DFT results

GGA-PBEsol run on CrNbHfN3 (space group C2/c, #15) finished: energy of formation = -1.17 eV/atom